formula  symmetry  system  method  remark  result
hydroxylated monoclinic HfO2(-111), with 2.3 terminal OH and 2.3 bridging OH per nm²  -  O atom (bonded to C and Si; accepting an H bond from O) of intact adsorbed (3-aminopropyl)triethoxysilane, coverage 0.76 per nm²  HSE06 ΔSCF on r2SCAN+rVV10 geometries  not checked against measurements; partly dissociated, with a bond stretched by over 18%; a bond of the surface opens  core-level O 1s binding-energy shift (relative to O bonded to C and Si in gaseous APTES) -0.43 eV
β-gallium sesquioxide  C2/m  Be<sub>Ga</sub>-H<sub>i</sub>, charge 0, on the Ga site with 4 O at 1.84 to 1.87 Å, atom: O with 1 Be at 1.69 Å and 3 Ga at 2.04 to 2.08 Å, 1.7 Å from the defect  r2SCAN ΔSCF  such values missed their lab check  core-level O 1s binding-energy shift (relative to the same site in the perfect crystal) -0.50 eV; core-level O 1s binding-energy shift (relative to the mean over O's sites in the perfect crystal) -0.40 eV; initial-state part of the O 1s shift (relative to the same site in the perfect crystal) -0.57 eV; final-state (screening) part of the O 1s shift (relative to the same site in the perfect crystal) 0.07 eV
amorphous In-Ga oxide (In:Ga = 1:1)  -  O atom (of those within 4 Å) whose 1s level changes most at an O vacancy holding one H (charge -1; with two electrons trapped on metals)  LAK ΔSCF on r2SCAN geometries  not checked against measurements; a learned potential made the glass; without the cell's charged background, about 0.2 eV higher per unit of positive charge; some sites may ionize in a larger cell; some sites aren't minima in HSE06; some sites include a lasting rearrangement of the glass; most sites are probably less stable than at charge +1  core-level O 1s binding-energy shift (relative to its element's mean in the defect-free film, mean over 33 sites) -0.38 eV; core-level O 1s binding-energy shift (relative to its element's mean in the defect-free film, lowest of 33 sites) -1.35 eV; core-level O 1s binding-energy shift (relative to its element's mean in the defect-free film, highest of 33 sites) 1.27 eV; core-level O 1s binding-energy shift (relative to its element's mean in the defect-free film, mean over the 10 sites where it's bonded to 2 In and 1 Ga) -0.51 eV; core-level O 1s binding-energy shift (relative to its element's mean in the defect-free film, mean over the 4 sites where it's bonded to 3 In) -0.94 eV; core-level O 1s binding-energy shift (relative to its element's mean in the defect-free film, mean over the 6 sites where it's bonded to 3 In and 1 Ga) -0.36 eV
bare W(110)  -  O atom (bonded to C and Si) of intact adsorbed Si(OEt)4, coverage 0.88 per nm²  r2SCAN ΔSCF on r2SCAN+rVV10 geometries  not checked against measurements; partly dissociated, with a bond stretched by over 18%; at best metastable, as a reacted form is lower; the hole is probably overscreened in this small cell  core-level O 1s binding-energy shift (relative to O bonded to C and Si in gaseous Si(OEt)4, after adding the adsorbate-free surface's work function) -0.37 eV; final-state (screening) part of the O 1s shift (relative to O bonded to C and Si in gaseous Si(OEt)4, after adding the adsorbate-free surface's work function) -1.94 eV
bare Pd(111)  -  O atom (bonded to C, and to Pd of the surface) of intact adsorbed acetic acid, coverage 0.95 per nm²  PBEsol ΔSCF on r2SCAN+rVV10 geometries  not checked against measurements  core-level O 1s binding-energy shift (relative to O bonded to C in gaseous AcOH, after adding the adsorbate-free surface's work function) -1.09 eV
stack of ZrO<sub>2</sub> (monoclinic, (010) orientation) between TiN(001) electrodes with its oxygen content raised by 5.5 atoms/nm²  -  O atom (bonded to 1 C at 1.30 Å, 1 Ti at 2.08 Å and 1 Zr at 2.18 Å; bonded to the added C; 1.7 Å into the monoclinic ZrO2(010) from the electrode's outer plane) at interstitial C (1.3 Å outside the electrode's outer plane) in a stack  LAK ΔSCF on r2SCAN geometries  atoms' shifts narrowly missed their lab check; one small model of the interface  core-level O 1s binding-energy shift (relative to the same atom without the defect) 2.90 eV
amorphous ZrO<sub>2</sub> film on amorphous Al<sub>2</sub>O<sub>3</sub>  -  O atom (bonded to 1 Al at 1.82 Å and 2 Zr at 2.09 to 2.11 Å; 2.4 Å from the defect's centre; at the interface) at an O vacancy (charge +1; spin moment 1 μB; 1.8 Å into the amorphous ZrO2 from the interface) in a stack  r2SCAN ΔSCF on HSE06 geometries  atoms' shifts narrowly missed their lab check; one small model of the interface; the mean of any spin-split line  core-level O 1s binding-energy shift (relative to the same atom without the defect) 0.57 eV
amorphous Al<sub>2</sub>O<sub>3</sub> capacitor with TaN(001) electrodes  -  O atom (bonded to 2 Al at 1.70 to 1.74 Å with an angle of 126°; 4.0 Å into the amorphous Al2O3 from the electrode's outer plane) in a stack  PBEsol ΔSCF on r2SCAN geometries  atoms' shifts narrowly missed their lab check; one small model of the interface; the stack has a lower, rebuilt form; the shift's zero is unsure by a few tenths of an eV  core-level O 1s binding-energy shift (relative to the mean line 3 to 5.5 Å from the metal in the amorphous Al2O3) -0.90 eV; initial-state part of the O 1s shift (relative to the mean line 3 to 5.5 Å from the metal in the amorphous Al2O3) -0.75 eV; final-state (screening) part of the O 1s shift (relative to the mean line 3 to 5.5 Å from the metal in the amorphous Al2O3) -0.15 eV
amorphous In-Ga-Zn oxide (In:Ga:Zn = 2:1:3)  -  hydroxyl's O at interstitial H (charge +1)  r2SCAN ΔSCF  a learned potential made the glass; without the cell's charged background, about 0.2 eV higher per unit of positive charge; some sites include a lasting rearrangement of the glass  core-level O 1s binding-energy shift (relative to its element's mean in the defect-free film, mean over the 5 sites where it's bonded to 1 In and 2 Zn) 1.26 eV; core-level O 1s binding-energy shift (relative to its element's mean in the defect-free film, mean over the 5 sites where it's bonded to 3 Zn) 1.61 eV
amorphous indium-zinc oxide (1:5 In:Zn)  -  O atom (neighbours Zn at 1.93 Å (which has 4 O), Zn at 1.97 Å (4 O), Zn at 1.98 Å (4 O), Zn at 2.04 Å (4 O)), sample 3, generated by quenching, no defect introduced  LAK ΔSCF on r2SCAN geometries  not checked against measurements; a learned potential made the glass  core-level O 1s binding-energy shift (relative to its element's mean in the defect-free film) 0.16 eV
amorphous In-Ga-Zn oxide (In:Ga:Zn = 1:1:4)  -  O atom (of those within 4 Å) whose 1s level changes most at an O vacancy holding one H (charge -1; with two electrons trapped on metals)  HSE06 ΔSCF on r2SCAN geometries  not checked against measurements; a learned potential made the glass; without the cell's charged background, about 0.2 eV higher per unit of positive charge; most sites may ionize in a larger cell; some sites include a lasting rearrangement of the glass; most sites are probably less stable than at charge +1  core-level O 1s binding-energy shift (relative to its element's mean in the defect-free film, mean over 22 sites) -0.42 eV; core-level O 1s binding-energy shift (relative to its element's mean in the defect-free film, lowest of 22 sites) -1.47 eV; core-level O 1s binding-energy shift (relative to its element's mean in the defect-free film, highest of 22 sites) 0.68 eV; core-level O 1s binding-energy shift (relative to its element's mean in the defect-free film, mean over the 3 sites where it's bonded to 1 In, 1 Ga and 2 Zn) -0.09 eV; core-level O 1s binding-energy shift (relative to its element's mean in the defect-free film, mean over the 4 sites where it's bonded to 1 In and 3 Zn) -1.04 eV
GaN(0001)–Al<sub>2</sub>O<sub>3</sub> interface structure  -  O atom (bonded to 3 Al at 1.75 to 1.92 Å; 2.6 Å from the defect's centre; 2.8 Å into the amorphous Al2O3 from the interface at the Ga face (0001) of GaN) at an O vacancy with added 2 F (charge 0; 0.7 Å into the amorphous Al2O3 from the interface at the Ga face (0001) of GaN) in a stack  PBEsol ΔSCF on HSE06 geometries  atoms' shifts narrowly missed their lab check; one small model of the interface; the glass has partly ordered  core-level O 1s binding-energy shift (relative to the mean line inside the amorphous Al2O3 without the defect) -0.06 eV; initial-state part of the O 1s shift (relative to the mean line inside the amorphous Al2O3 without the defect) 0.01 eV; final-state (screening) part of the O 1s shift (relative to the mean line inside the amorphous Al2O3 without the defect) -0.07 eV
amorphous 3:1:1 indium-gallium-zinc oxide  -  O atom (neighbours Ga at 1.84 Å (which has 4 O), Ga at 1.98 Å (5 O), In at 2.14 Å (6 O); 2.47 Å from the defect) at interstitial H (charge -1; as H on metal; nearest metals Ga at 1.8 Å, In at 1.9 Å, Zn at 3.0 Å, In at 3.4 Å and In at 3.4 Å)  r2SCAN ΔSCF  not checked against measurements; a learned potential made the glass; usually not the lowest form at this charge; without the cell's charged background, about 0.2 eV higher per unit of positive charge  core-level O 1s binding-energy shift (relative to its element's mean in the defect-free film) -0.09 eV
m-zirconium(IV) oxide  -  Ga<sub>Zr</sub>-Ta<sub>Zr</sub>, charge 0, atom: O with 1 Ga at 2.02 Å, 1 Ta at 2.05 Å and 1 Zr at 2.13 Å, 2.0 Å from the defect  HSE06 ΔSCF on r2SCAN geometries  such values missed their lab check  core-level O 1s binding-energy shift (relative to the same site in the perfect crystal) 0.12 eV; core-level O 1s binding-energy shift (relative to the mean over O's sites in the perfect crystal) -0.13 eV
hydroxylated (0001) surface of wurtzite ZnO with 5.6 bridging OH groups per nm²  -  O atom (bonded to C; 4.7 Å above the adsorbate-free surface's top heavy atom) of intact adsorbed Mo(CO)6, θ = 0.92 nm⁻²  r2SCAN ΔSCF on r2SCAN+rVV10 geometries  not checked against measurements; the slab has an unscreened polarization field; a bond of the surface opens  core-level O 1s binding-energy shift (relative to O bonded to C in gaseous hexacarbonylmolybdenum) -4.01 eV; initial-state part of the O 1s shift (relative to O bonded to C in gaseous hexacarbonylmolybdenum) -2.83 eV; final-state (screening) part of the O 1s shift (relative to O bonded to C in gaseous hexacarbonylmolybdenum) -1.18 eV
amorphous InGaZnO4 of low density (4.75 g/cm³)  -  O atom (of a hydroxyl; neighbours Zn at 1.98 Å (which has 4 O), Zn at 2.10 Å (3 O), In at 2.54 Å (6 O); H at 0.966 Å; 0.97 Å from the defect) at interstitial H (charge -1; as a hydroxyl; nearest metals Zn at 2.6 Å, Zn at 2.7 Å, In at 3.0 Å, Ga at 3.5 Å and In at 3.8 Å)  r2SCAN ΔSCF  a learned potential made the glass; the structure isn't a minimum in HSE06; metals trap two of the electrons, and in HSE06 such forms are almost never as stable as charge +1; includes a lasting rearrangement of the glass; without the cell's charged background, about 0.2 eV higher per unit of positive charge  core-level O 1s binding-energy shift (relative to its element's mean in the defect-free film) 1.37 eV
amorphous Al<sub>2</sub>O<sub>3</sub> film on amorphous InGaZnO<sub>4</sub>  -  O atom (bonded to 1 Zn at 1.93 Å, 2 Ga at 1.99 to 2.10 Å and 1 In at 2.14 Å; 2.4 Å from the defect's centre; 3.9 Å into the amorphous InGaZnO4 from the interface) at an O vacancy (charge 0; 3.9 Å into the amorphous InGaZnO4 from the interface) in a stack  PBEsol ΔSCF on HSE06 geometries  atoms' shifts narrowly missed their lab check; one small model of the interface; includes a wider rearrangement of the stack  core-level O 1s binding-energy shift (relative to the mean line inside the amorphous InGaZnO4 without the defect) -0.09 eV; initial-state part of the O 1s shift (relative to the mean line inside the amorphous InGaZnO4 without the defect) 0.08 eV; final-state (screening) part of the O 1s shift (relative to the mean line inside the amorphous InGaZnO4 without the defect) -0.17 eV
α-quartz germanium(IV) oxide  -  F<sub>O</sub>-Y<sub>Ge</sub>, charge 0, atom: O with 1 Ge at 1.71 Å and 1 Y at 2.08 Å, 2.1 Å from the defect  HSE06 ΔSCF on r2SCAN geometries  such values missed their lab check  core-level O 1s binding-energy shift (relative to the perfect crystal) -1.63 eV
a-SiO<sub>2</sub> between two TiN(001) contacts (1.7 extra O/nm²)  -  O atom (bonded to 1 Si at 1.62 Å and 1 La at 2.20 Å with an angle of 149°; bonded to the added La; 3.7 Å into the amorphous SiO2 from the electrode's outer plane) at La on Si's site (2.9 Å into the amorphous SiO2 from the electrode's outer plane) in a stack  PBEsol ΔSCF on r2SCAN geometries  atoms' shifts narrowly missed their lab check; one small model of the interface; atoms move off their sites; the shift's zero is unsure by a few tenths of an eV  core-level O 1s binding-energy shift (relative to the mean line 3 to 5.5 Å from the metal in the amorphous SiO2 without the defect) -1.97 eV; initial-state part of the O 1s shift (relative to the mean line 3 to 5.5 Å from the metal in the amorphous SiO2 without the defect) -0.91 eV; final-state (screening) part of the O 1s shift (relative to the mean line 3 to 5.5 Å from the metal in the amorphous SiO2 without the defect) -1.06 eV
hydroxyl-covered hexagonal La<sub>2</sub>O<sub>3</sub>(0001) bearing 10.0 OH groups per square nanometer  -  O atom (in C7H12HfNO; bonded to H and Hf, and to La of the surface; accepting an H bond from O) of the adsorbed product of the step O-Hf(C5H5)(NMe2)2* + H2O → O-Hf(C5H5)(NMe2)(OH)* + HNMe2 (earlier: HfCp(NMe2)3 binds at O-H and loses NMe2 as HNMe2), θ = 0.83 nm⁻²  r2SCAN ΔSCF on r2SCAN+rVV10 geometries  its lab check passed, but had no case like this; one of several forms of this termination; the surface is metastable, as it has a lower form; the substrate's O line converged slowly; the product may have lower forms; a little less sure, as it converged slowly  core-level O 1s binding-energy shift (relative to the substrate's own line) 2.97 eV; final-state (screening) part of the O 1s shift (relative to the substrate's own line) 1.44 eV
SiO2 on Si(001) (model 3)  -  O atom (bonded to 2 Si at 1.62 to 1.63 Å with an angle of 146°; 2.3 Å from the defect's centre; 4.5 Å into the amorphous SiO2 from the interface) at an O vacancy (charge 0; 5.6 Å into the amorphous SiO2 from the interface) in a stack  r2SCAN ΔSCF on HSE06 geometries  atoms' shifts narrowly missed their lab check; one small model of the interface  core-level O 1s binding-energy shift (relative to the mean line inside the amorphous SiO2 without the defect) -0.33 eV
Al<sub>2</sub>O<sub>3</sub> (amorphous, 7.2 surface F per nm²)  -  O atom (bonded to C, and to Al of the surface) of intact adsorbed CO2, θ = 0.90 nm⁻²  r2SCAN ΔSCF on r2SCAN+rVV10 geometries  not checked against measurements; one small patch, and a learned potential made the glass; the surface is metastable, as it has a lower form  core-level O 1s binding-energy shift (relative to O bonded to C in gaseous CO2) 1.09 eV; initial-state part of the O 1s shift (relative to O bonded to C in gaseous CO2) 2.25 eV; final-state (screening) part of the O 1s shift (relative to O bonded to C in gaseous CO2) -1.16 eV
amorphous gallium-zinc oxide (1:5 Ga:Zn)  -  random atom, pristine  r2SCAN ΔSCF  not checked against measurements; a learned potential made the glass  core-level O 1s binding-energy shift (relative to its element's mean in the defect-free film, highest of 56 sites) 0.91 eV; scatter (1σ) of the core-level O 1s binding-energy shift (over 56 sites) 0.31 eV; core-level O 1s binding-energy shift (relative to its element's mean in the defect-free film, mean over the 3 sites where it's bonded to 2 Ga and 1 Zn) 0.42 eV; core-level O 1s binding-energy shift (relative to its element's mean in the defect-free film, mean over the 6 sites where it's bonded to 1 Ga and 2 Zn) -0.10 eV; core-level O 1s binding-energy shift (relative to its element's mean in the defect-free film, mean over the 22 sites where it's bonded to 1 Ga and 3 Zn) 0.23 eV; core-level O 1s binding-energy shift (relative to its element's mean in the defect-free film, mean over the 24 sites where it's bonded to 4 Zn) -0.01 eV
HfO<sub>2</sub>/SiO<sub>2</sub>/Si<sub>0.75</sub>Ge<sub>0.25</sub>(001) (channel strained to Si)  -  O atom (bonded to 1 Si at 1.62 Å and 1 Sb at 2.02 Å with an angle of 151°; bonded to the added Sb; at the Si0.75Ge0.25/SiO2 interface at the channel's upper face) at a Si dangling bond (backed by one Ge, one O and one Si) with Sb in place of the Si (charge 0; 0.3 Å into the Si0.75Ge0.25 from the Si0.75Ge0.25/SiO2 interface at the channel's upper face) in a stack  HSE06 ΔSCF  atoms' shifts narrowly missed their lab check; one small model of the interface; the alloy is an ordered stand-in  core-level O 1s binding-energy shift (relative to the same atom without the defect) -0.94 eV
bare GaAs (110) substrate  -  O atom (bonded to C, and to Ga of the surface) of intact adsorbed hexafluoroacetylacetone (enol), θ = 0.74 nm⁻²  HSE06 ΔSCF on r2SCAN+rVV10 geometries  not checked against measurements  core-level O 1s binding-energy shift (relative to O bonded to C in gaseous Hhfac) -2.84 eV
amorphous HfO<sub>2</sub> film on amorphous In<sub>3</sub>GaZn<sub>2</sub>O<sub>8</sub>  -  O atom (bonded to 3 In at 2.16 to 2.39 Å and 1 Hf at 2.19 Å; 4.6 Å from the defect's centre; 1.1 Å into the amorphous In3GaZn2O8 from the interface) at an O vacancy (charge 0; 0.5 Å into the amorphous In3GaZn2O8 from the interface) in a stack  r2SCAN ΔSCF on HSE06 geometries  atoms' shifts narrowly missed their lab check; one small model of the interface  core-level O 1s binding-energy shift (relative to the same atom without the defect) 0.08 eV
amorphous 3:2:1 indium-gallium-zinc oxide  -  O atom (neighbours In at 2.08 Å (which has 5 O), In at 2.16 Å (5 O), In at 2.34 Å (6 O); 2.19 Å from the defect) at an O vacancy holding two H (charge 0; as two H on metals; the missing O was bonded to 2 In, 1 Ga and 1 Zn; nearest metals Zn at 1.7 Å, Ga at 2.0 Å, In at 2.8 Å, In at 2.8 Å and In at 3.2 Å)  HSE06 ΔSCF on r2SCAN geometries  not checked against measurements; a learned potential made the glass; includes a lasting rearrangement of the glass  core-level O 1s binding-energy shift (relative to its element's mean in the defect-free film) 0.12 eV
amorphous In-Ga-Zn oxide (In:Ga:Zn = 4:1:1)  -  O atom (of those within 4 Å) whose 1s level changes most at an O vacancy (charge 0)  r2SCAN ΔSCF  not checked against measurements; a learned potential made the glass; some sites may ionize in a larger cell; some sites aren't minima in HSE06; some sites include a lasting rearrangement of the glass  core-level O 1s binding-energy shift (relative to its element's mean in the defect-free film, mean over the 3 sites where it's bonded to 3 In) -0.31 eV; core-level O 1s binding-energy shift (relative to its element's mean in the defect-free film, mean over the 3 sites where it's bonded to 3 In and 1 Zn) 0.06 eV; core-level O 1s binding-energy shift (relative to its element's mean in the defect-free film, mean over the 6 sites where it's bonded to 4 In) -0.03 eV
bromellite (beryllium monoxide)  -  Li<sub>Be</sub>-H<sub>i</sub>, charge 0, atom: O with 1 H at 0.97 Å and 3 Be at 1.69 Å, 1.0 Å from the defect  r2SCAN ΔSCF  such values missed their lab check  core-level O 1s binding-energy shift (relative to the perfect crystal) 1.98 eV; initial-state part of the O 1s shift (relative to the perfect crystal) 1.72 eV; final-state (screening) part of the O 1s shift (relative to the perfect crystal) 0.26 eV
amorphous Al2O3 on amorphous InGa3Zn2O8  -  added O atom (bonded to 1 Al at 1.77 Å and 2 Ga at 1.97 to 2.01 Å; 0.8 Å into the amorphous InGa3Zn2O8 from the interface) at interstitial O (charge -2; 0.8 Å into the amorphous InGa3Zn2O8 from the interface) in a stack  PBEsol ΔSCF on HSE06 geometries  atoms' shifts narrowly missed their lab check; one small model of the interface; includes a wider rearrangement of the stack; atoms move off their sites  core-level O 1s binding-energy shift (relative to the mean line inside the amorphous InGa3Zn2O8 without the defect) -0.69 eV; initial-state part of the O 1s shift (relative to the mean line inside the amorphous InGa3Zn2O8 without the defect) -1.04 eV; final-state (screening) part of the O 1s shift (relative to the mean line inside the amorphous InGa3Zn2O8 without the defect) 0.35 eV
HfO<sub>2</sub>/SiO<sub>2</sub> gate stack on Si(001)  -  O atom (bonded to 2 Si at 1.61 to 1.65 Å with an angle of 148°; 2.2 Å from the defect's centre; 1.1 Å into the amorphous SiO2 from the Si/SiO2 interface at the channel's upper face) at an O vacancy (charge 0; 0.1 Å into the amorphous SiO2 from the Si/SiO2 interface at the channel's upper face) in a stack  PBEsol ΔSCF on HSE06 geometries  atoms' shifts narrowly missed their lab check; one small model of the interface  core-level O 1s binding-energy shift (relative to the same atom without the defect) -0.08 eV; initial-state part of the O 1s shift (relative to the same atom without the defect) 0.11 eV; final-state (screening) part of the O 1s shift (relative to the same atom without the defect) -0.19 eV
bare β-Si3N4(0001)  -  O atom (bonded to C; O-C 1.14 Å; one of 2 alike) of intact adsorbed dicobalt hexacarbonyl tert-butylacetylene, coverage 0.67 per nm²  r2SCAN ΔSCF on r2SCAN+rVV10 geometries  not checked against measurements; the surface is metastable, as it has a lower form; partly dissociated, with a bond stretched by over 18%; at best metastable, as a reacted form is lower; a bond of the surface opens; less sure, as electrons probably drifted into a level that the hole pulls down  core-level O 1s binding-energy shift (relative to O bonded to C in gaseous CCTBA) -0.55 eV; final-state (screening) part of the O 1s shift (relative to O bonded to C in gaseous CCTBA) -1.14 eV